At the r²SCAN+rVV10 on rescaled r²SCAN geometries level, the V_Si–B complex in RuSi in Pm-3m, cubic (B coordination: 4 Ru + 1 Si) (remark: not checked against measurements) shows a vacancy trapping energy of interstitial boron neglecting zero-point energy (positive when trapping is favorable) of 1.54 eV and a B–vacancy binding energy (relative to interstitial B, positive for attraction, with r2SCAN ZPE correction) of 1.58 eV. At the r²SCAN+rVV10 on rescaled r²SCAN geometries level, the V_Ti–B complex in TiSi in Pnma, orthorhombic (B coordinated by 3 Si and 6 Ti, host Si displaced from the lattice sites) (remark: not checked against measurements) shows a vacancy trapping energy of interstitial boron neglecting zero-point energy (positive when trapping is favorable) of 1.20 eV and a B–vacancy binding energy (relative to interstitial B, positive for attraction, with r2SCAN ZPE correction) of 1.22 eV. At the r²SCAN level, the V_Al–B complex in CuAl<sub>2</sub> in I4/mcm, tetragonal (B coordination: 4 Al + 4 Cu) (remark: not checked against measurements) shows a vacancy trapping energy of interstitial boron neglecting zero-point energy (positive when trapping is favorable) of 0.55 eV and a binding energy E<sub>b</sub> between the vacancy and the B interstitial (zero-point vibrations included, positive if binding is favourable) of 0.57 eV. According to r²SCAN, B trapped at a vacancy of Al in CoAl in Pm-3m (B next to 8 Co and 6 Al) (remark: not checked against measurements; run without spin, though r2SCAN would give the crystal moments) has a vacancy trapping energy of interstitial boron neglecting zero-point energy (positive when trapping is favorable) of 4.44 eV and a binding energy E<sub>b</sub> between the vacancy and the B interstitial (zero-point vibrations included, positive if binding is favourable) of 4.55 eV. At the RPBE on rescaled r²SCAN geometries level, B trapped at a vacancy of Al in Al3Sc in Pm-3m (B next to 4 Al and 4 Sc) (remark: not checked against measurements) shows a vacancy trapping energy of interstitial boron neglecting zero-point energy (positive when trapping is favorable) of 0.58 eV and a B–vacancy binding energy (relative to interstitial B, positive for attraction, with r2SCAN ZPE correction) of 0.65 eV. According to r²SCAN, the V_N–B complex in TaN in P-6m2, hexagonal (B coordinated by 6 Ta) (remark: not checked against measurements) has a vacancy trapping energy of interstitial boron neglecting zero-point energy (positive when trapping is favorable) of 7.68 eV and a binding energy E<sub>b</sub> between the vacancy and the B interstitial (zero-point vibrations included, positive if binding is favourable) of 7.68 eV.